DFT results

formula  symmetry  case  method  remark  result  measured
B₅H₉  I4mm, No. 107  -  rev-vdW-DF2  -  computed band gap 5.4 eV  -
Cr₃Ni  Pm3̄n, No. 223  +1% biaxial strain in the (001) plane  AM05  -  volume 11 Å³/atom  -
CaNaAuGeS₄  C2, No. 5  -4.5% biaxial strain in the (010) plane  MACE-MPA-0 (machine-learned potential)  -  volume 23 Å³/atom  -
FeNi₂B  Pnma, No. 62  +0.5% biaxial strain in the (001) plane  TM  -  magnetic moment 0.7 μB/atom  -
Sr2SiO4  I4/mmm  -  WC  -  bulk modulus 139 GPa  -
CrFe2Ni5  I4/mmm  -1% biaxial strain in the (001) plane  r²SCAN  doubtful: it relaxed to a cell whose proportions differ from the given one's by over 8%  density of states within about 0.2 eV of the Fermi level 0.735 states/eV per atom; spin polarisation near the Fermi level -20.92 %; largest spin moment on one atom 3.144 μB; energy relative to the unstrained cell 1.298 meV/atom; mean in-plane stress, positive in tension -1.528 GPa  -
AgBC₄N₄  P4̄3m, No. 215  -1.6% biaxial strain in the (001) plane  HSE12  -  computed smallest direct gap 6.636 eV; median energy of the optical transitions 10.35 eV  -
Se  C2/m, No. 12  -  HSE06+D3(BJ)  -  computed band gap 0.0 eV  Se (trigonal): band gap 1.8 eV (300 K, direct)
Bi₅SbS₄Te₅  P3m1, No. 156  -1% biaxial strain in the (0001) plane  HSE06+D3  -  computed band gap 0.5 eV  -
N3Cl  Cmc21  -  DD-r²SCANH  -  computed smallest direct gap 6.049 eV  -
Al₂GaP₂As  I4mm, No. 107  +0.5% biaxial strain in the (110) plane  r²SCAN  -  volume 17 Å³/atom  -
LaAu₄Al₃  P4/mmm, No. 123  on the lattice of LaAu4Ga3  HISS  doubtful: the k-mesh, or the interpolation on it, may be too coarse  shear modulus (Hill average) 33.05 GPa; Young's modulus (Hill average) 89.44 GPa; elastic constant C44 26.94 GPa  -
Hf₄MoGa  P4/mcc, No. 124  -  r²SCAN+rVV10  doubtful: it includes the strain energy of another functional's geometry  formation energy -0.2 eV/atom  -
ZrMoN₂  R3̄m, No. 166  -  MS2  -  density of states within about 0.2 eV of the Fermi level 0.511 states/eV per atom; mean Fermi velocity 4.780 10⁵ m/s  -
AgCu₂Al₄  R3̄m, No. 166  at 6 GPa  r²SCAN  -  change in volume -4.757 %  -
SrAgCl6  R-3m  -  r²SCAN  -  computed band gap 0.0 eV  -
Co₅Si  Cmmm, No. 65  spins ferromagnetic  PBEsol  -  magnetic moment 0.9 μB/atom  -
NaAg₂GeSi  I4mm, No. 107  on the lattice of SrAg2GeSi  r²SCAN  -  density of states within about 0.2 eV of the Fermi level 0.444 states/eV per atom  -
Ti2MoGe2Si4  C222  -0.75% biaxial strain in the (100) plane  r²SCAN  -  longest distance from Ge to its first shell of neighbours 2.751 Å; strain normal to the (100) plane 0.271 %  -
CoRuAl₆  R3m, No. 160  -  SevenNet-0 (machine-learned potential)  without LO-TO splitting  highest zone-center phonon 406 cm-1  -
C₆H₄ClNO₂  P1, No. 1  -  r²SCAN+D3(BJ)  -  lowest optical phonon at the zone centre (negative if imaginary) 69.40 cm⁻¹  -
Co₂Pt₂Ni₃  C2/m, No. 12  +0.8% uniaxial strain along [010]  PBEsol  -  volume 12 Å³/atom  -
CaSn₂Te₃  Immm, No. 71  -  PBEsol  without LO-TO splitting  highest zone-center phonon 173 cm-1  -
Ga₆AsP₅  C222, No. 21  +0.8% uniaxial strain along [010]  PBEsol  -  energy relative to the unstrained cell 0.351 meV/atom; uniaxial stress, positive in tension 0.764 GPa  -
MgAu5Zn2  I4/mmm  -  PET-MAD-S 1.6 (machine-learned potential)  -  elastic constant C44 40.53 GPa; Poisson's ratio (Hill average) 0.409; longitudinal speed of sound in a polycrystal 3.095 km/s; transverse speed of sound in a polycrystal 1.217 km/s; elastic Debye temperature 160.8 K  -
Ca2Ni2O5  P4/mmm  -  HSE06  -  volume 11 Å³/atom  -
perovskite MgGeO₃  Pnma, No. 62  -  LAK  -  electron effective mass 0.40 m_e  -
MgMnRh₂  R3̄m, No. 166  -  MS-B86bl  -  magnetic moment 0.0 μB/atom  -
Pb₆S₂SeTe₃  C2/m, No. 12  -  LAK  doubtful  electron effective mass 0.18 m_e  -
Mo₂ReS₄Se₂  Cm, No. 8  at 2 GPa  rev-vdW-DF2  -  volume 18 Å³/atom  -
FePb₄S₂Te₃  I4mm, No. 107  -  r²SCAN  doubtful: it includes the strain energy of another functional's geometry  formation energy -0.3 eV/atom  -
TiRhCoCu  F4̄3m, No. 216  -  r²SCAN  -  bulk modulus 182 GPa  -